| Compound | Case | Theory | Remark | Result |
|---|---|---|---|---|
| aqueous reaction H3PO4 + [Si(OH)3(OAl(OH)3)]⁻ → Si(OH)3(OP(O)(OH)2) + [Al(OH)4]⁻ | non-ionized species at 1 mol·L⁻¹ in pure water, solvent not modeled explicitly | r²SCAN-D4/SMD//B3LYP-D4 | checked against only a few measurements | Gibbs free energy change for the reaction at 25 °C 33.8 kJ mol⁻¹ |
| the aqueous reaction Si(OH)3(NHBH2) + HF → BH2(NH2) + SiF(OH)3 | undissociated molecules at 1 mol/L in pure water, no explicit solvent | DLPNO-CCSD(T)/CBS//B3LYP-D4 plus ωB97M-V/SMD solvation | ωB97M-V favors borates' fluorination far too much, to judge by measurements; the continuum hydrates HF too weakly | Gibbs free energy change for the reaction at 25 °C -91.1 kJ mol⁻¹ |
| reaction NH2OH + Zr(OH)3(OZr(OH)3) → Zr(OH)3(ONH2) + Zr(OH)4 in aqueous solution | non-ionized species at 1 mol·L⁻¹ in pure water, solvent not modeled explicitly | ωB97M-V/SMD//B3LYP-D4 | checked against only a few measurements | Gibbs free energy change for the reaction at 25 °C -12.9 kJ mol⁻¹; reaction energy (electronic, no ZPE or thermal corrections) -0.3 kJ mol⁻¹ |
| H2O + GeCl(OH)2(OGeH3) reaction yielding GeH3(OH) + GeCl(OH)3 in water | non-ionized species at 1 mol·L⁻¹ in pure water, solvent not modeled explicitly | r²SCAN-D4/SMD//B3LYP-D4 | checked against only a few measurements | Gibbs free energy change for the reaction at 25 °C -3.3 kJ mol⁻¹ |
| CH3C(O)OOH + GeH2(OH)(SiH3) reaction yielding CH3COOH + GeH2(OH)(OSiH3) in water | non-ionized species at 1 mol·L⁻¹ in pure water, solvent not modeled explicitly | r²SCAN-D4/SMD//B3LYP-D4 | checked against only a few measurements | Gibbs free energy change for the reaction at 25 °C -436.2 kJ mol⁻¹ |
| H2O + Ge(SiH3)3(OSiH3) reaction yielding Ge(OH)(SiH3)2(OSiH3) + SiH4 in water | non-ionized species at 1 mol·L⁻¹ in pure water, solvent not modeled explicitly | ωB97M-V/C-PCM//B3LYP-D4 | checked against only a few measurements | Gibbs free energy change for the reaction at 25 °C -26.1 kJ mol⁻¹ |
| CH3C(O)OOH + GeH2F(GeH3) reaction yielding CH3COOH + GeHF(OH)(GeH3) in water | non-ionized species at 1 mol·L⁻¹ in pure water, solvent not modeled explicitly | r²SCAN-D4/SMD//B3LYP-D4 | checked against only a few measurements | Gibbs free energy change for the reaction at 25 °C -367.6 kJ mol⁻¹ |
| the aqueous reaction CH3C(O)OOH + SiH(GeH3)3 → CH3COOH + SiH(GeH3)2(OGeH3) | undissociated molecules at 1 mol/L in pure water, no explicit solvent | r²SCAN-D4/SMD//B3LYP-D4 | checked against only a few measurements | Gibbs free energy change for the reaction at 25 °C -391.7 kJ mol⁻¹ |